DFT results

[HSE06 on r2SCAN geometries] a-Ga-Zn-O (cation ratio Ga:Zn = 5:1), Ga atom (neighbours O at 1.84, 1.93, 1.93, 1.94 and 2.15 Å; nearest metal Ga at 2.87 Å; 2.54 Å from the defect) at interstitial H (charge 0; as H on metal; nearest metals Zn at 1.8 Å, Zn at 2.3 Å, Ga at 2.5 Å, Ga at 2.9 Å and Ga at 3.1 Å) (remark: a learned potential made the glass; this form is never the stable one in HSE06): atomic s spin population ρ_s in the PAW sphere = -0.002 electrons, spin-up minus spin-down p occupancy of the atom's PAW sphere = -0.003 electrons, d spin density integrated over the atom's PAW sphere = 0.000 electrons
[harmonic transition-state theory on optB88-vdW//rev-vdW-DF2] dissociation of SiHN(C(CH₃)(NCH(CH₃)₂))(CH(CH₃)₂)* into SiN(C(CH₃)(NCH(CH₃)₂))(CH(CH₃)₂)* and H* on the Cu(111) surface (remark: the same calculation in rev-vdW-DF2 missed its lab check on barriers): log10 of the forward rate constant in s⁻¹ at 200 °C = 10.1, log10 of the forward rate constant in s⁻¹ at 300 °C = 10.7, log10 of the forward rate constant in s⁻¹ at 400 °C = 11.1, log10(k_rev/s⁻¹) at 300 °C, per site at unit coverages = 9.3
[rev-vdW-DF2] atomic H adsorbed on Si-terminated CoSi2(111) precovered with 13.5 Si per nm², 1.12 nm² cell (remark: this method missed its lab check on clean surfaces): energy of formation from H₂(g) = -0.39 eV, ΔΔE_ads vs. clean surface (positive = weaker binding) = -0.04 eV
[LAK on r2SCAN geometries] InGaZnO4 (R3m) with Ta on 25% of the Ga sites (3.1×10²¹ cm⁻³), crystal with Ga and Zn in separate layers, periodic array of neutral dopants, at the undoped r2SCAN lattice, no spin-orbit coupling (remark: not checked against measurements; dopant states pin the Fermi level, so the carrier count is an estimate): ε_F − ε_c for rigid undoped-host bands at matched electron concentration = 2.201 eV, rigid-band DOS at E_F of the host at the same n-type carrier concentration = 3.9e+21 per eV per cm³